Computed values

Within PBEsol on HSE06 geometries, Re on Si's site in α-quartz SiO2 (space group P3221) (charge +1, spin 1, about C2 symmetry, nucleus: O with 1 Si at 1.66 Å and 1 Re at 1.82 Å, 1.82 Å from the atom with the most spin, mean of 2 alike) is found to have an isotropic ¹⁷O hyperfine coupling a of -1.81 MHz, an axial ¹⁷O hyperfine coupling b (A∥ = a + 2b) of 5.20 MHz, a quadrupole coupling eQVzz/h of ¹⁷O of -4.47 MHz and a net spin on the atom (in its Voronoi cell) of 0.142 electrons. Within HSE, substitutional N on the O site paired with substitutional Ga on the Hf site (N_{O}–Ga_{Hf}) in HZO (HfZrO₄) (space group Pc) (polar orthorhombic phase, Hf and Zr in alternate (001) planes, charge -1, spin 1/2, on the O site with 2 Hf and 1 Zr at a mean 2.11 Å, about C1 symmetry, nucleus: O with 1 Hf at 2.03 Å and 2 Zr at 2.03 to 2.13 Å, 2.91 Å from the atom with the most spin) (remark: this charge is never the stable one) is found to have an isotropic ¹⁷O hyperfine coupling a of -6.80 MHz, an axial ¹⁷O hyperfine coupling b (A∥ = a + 2b) of -2.79 MHz, a quadrupole coupling eQVzz/h of ¹⁷O of -0.92 MHz, a field-gradient asymmetry η of 0.83, a net spin on the atom (in its Voronoi cell) of 0.016 electrons and a net s spin on the atom (in its PAW sphere) of 0.001 electrons. As on Ge's site next to Si on Ge's site in rutile GeO2 (space group P42/mnm) (charge 0, spin 1/2, about C2v symmetry, nucleus: O with 3 Ge at 1.88 to 1.90 Å, 4.34 Å from the atom with the most spin, mean of 2 alike) was studied in DD-PBE0 on HSE06 geometries (remark: this charge is never the stable one), where its isotropic ¹⁷O hyperfine coupling a equals -19.1 MHz, its axial ¹⁷O hyperfine coupling b (A∥ = a + 2b) equals -1.30 MHz, its quadrupole coupling eQVzz/h of ¹⁷O equals 8.01 MHz and its net spin on the atom (in its Voronoi cell) equals 0.009 electrons. Within r2SCAN on HSE06 geometries, substitutional Y on the Zr site paired with substitutional Mg on the Zr site (Y_{Zr}–Mg_{Zr}) in baddeleyite (zirconia) (charge 0, spin 1/2, about C1 symmetry, nucleus: O with 1 O at 1.32 Å, 1 Mg at 2.30 Å and 1 Zr at 2.32 Å, with the most spin) (remark: in a test radical the isotropic part was over 25% off the all-electron value) is found to have an isotropic ¹⁷O hyperfine coupling a of -58.5 MHz and an axial ¹⁷O hyperfine coupling b (A∥ = a + 2b) of -75.2 MHz. Ag at an interstitial site (Agᵢ) in α-alumina (space group R3̄c) (charge +2, spin 1/2, about Ci symmetry, nucleus: O with 4 Al at 1.85 to 1.98 Å, 4.63 Å from the atom with the most spin, mean of 2 alike) was studied in DD-PBE0 on HSE06 geometries, where its isotropic ¹⁷O hyperfine coupling a equals -2.09 MHz, its axial ¹⁷O hyperfine coupling b (A∥ = a + 2b) equals -1.00 MHz, its quadrupole coupling eQVzz/h of ¹⁷O equals 2.39 MHz and its net spin on the atom (in its Voronoi cell) equals 0.005 electrons. N at an interstitial site paired with substitutional Zr on the Hf site (Nᵢ–Zr_{Hf}) in monoclinic hafnium oxide (charge +2, spin 1/2, about C1 symmetry, nucleus: O with 1 N at 1.36 Å and 3 Hf at 2.24 to 2.43 Å, 1.36 Å from the atom with the most spin) was studied in r2SCAN on HSE06 geometries (remark: in a test radical the isotropic part was over 25% off the all-electron value), where its isotropic ¹⁷O hyperfine coupling a equals -22.2 MHz and its axial ¹⁷O hyperfine coupling b (A∥ = a + 2b) equals -21.8 MHz. Li on Mg's site in MgO (space group Fm-3m) (charge 0, spin 1/2, about C4v symmetry, nucleus: O with 6 Mg at 2.08 to 2.14 Å, 2.94 Å from the atom with the most spin, mean of 4 alike) was studied in DD-PBE0 on HSE06 geometries (remark: HSE06, which gave the structure, may spread the hole too far), where its isotropic ¹⁷O hyperfine coupling a equals -2.56 MHz, its axial ¹⁷O hyperfine coupling b (A∥ = a + 2b) equals -5.16 MHz, its quadrupole coupling eQVzz/h of ¹⁷O equals -0.78 MHz and its net spin on the atom (in its Voronoi cell) equals 0.028 electrons. Substitutional Mn on the Hf site (Mn_{Hf}) in hafnium silicate (HfSiO₄) (space group I4₁/amd) (charge +1, spin 2, about Cs symmetry, nucleus: O with 1 Si at 1.64 Å, 1 Mn at 1.89 Å and 1 Hf at 2.19 Å, 1.89 Å from the atom with the most spin, mean of 2 alike) was studied in DD-PBE0 on HSE06 geometries (remark: the ground state is unsure), where its isotropic ¹⁷O hyperfine coupling a equals 1.52 MHz, its axial ¹⁷O hyperfine coupling b (A∥ = a + 2b) equals 4.36 MHz and its net spin on the atom (in its Voronoi cell) equals -0.069 electrons. Substitutional N on the O site paired with substitutional Ge on the Y site (N_{O}–Ge_{Y}) in cubic yttrium oxide (space group Ia3̄) (charge -1, spin 1/2, on the Y site with 6 O at a mean 2.28 Å, about C1 symmetry, nucleus: O with 3 Y at 2.19 to 2.20 Å, 2.9 Å from the atom with the most spin) was studied in DD-PBE0 on HSE06 geometries (remark: this charge is never the stable one), where its isotropic ¹⁷O hyperfine coupling a equals -23.6 MHz, its axial ¹⁷O hyperfine coupling b (A∥ = a + 2b) equals -5.04 MHz, its quadrupole coupling eQVzz/h of ¹⁷O equals -0.59 MHz and its net spin on the atom (in its Voronoi cell) equals 0.043 electrons.